First-principles data

When HfTaC2 (space group R-3m) is calculated with DFT (r2SCAN), the atomic volume is 11.7 Å3/atom. When monoclinic PtNi3 (space group P2/m, No. 10) (at a pressure of 8 GPa) is calculated with MEAM (force field) (remark: doubtful: it relaxed to a cell whose proportions differ from the given one's by over 8%), the atomic volume is 11.9 Å3/atom.